Compound  System  Functional  Remark  Axial hyperfine parameter b of ⁹¹Zr (defined by A∥ = a + 2b) [MHz]
baddeleyite (ZrO2)  (C_O–Y_Zr) defect complex, charge +2, spin 1/2, on the O site with 3 Zr at a mean 2.09 Å, about C1 symmetry, nucleus: Zr with 6 O at 2.04 to 2.32 Å and 1 C at 2.54 Å, 2.54 Å from the atom with the most spin  DD-PBE0 on HSE06 geometries  the isotropic part lacks core polarization  -7.31